Calculated properties

A surface W atom (bonded to 10 W, and to 3 C of the adsorbate; level with the adsorbate-free surface's top heavy atom) beside intact adsorbed ZrCp(NMe2)3 on clean W(110) surface (surface coverage 0.88 nm⁻²) was studied in PBEsol ΔSCF on r²SCAN+rVV10 geometries (remark: its lab check passed, but had no case like this; partly dissociated, with a bond stretched by over 18%), where its W 4f7/2 core-level binding energy relative to EF (calibrated against one experimental peak) equals 31.09 eV and its EB(W 4f7/2) − EB(substrate W 4f7/2) equals -0.30 eV.